{"compound": "In1 O10 Ta1 Ti2 Zn2", "space_group": "Pbcm", "method": "r2SCANh", "cell volume per atom [Å^3/atom]": 12.2}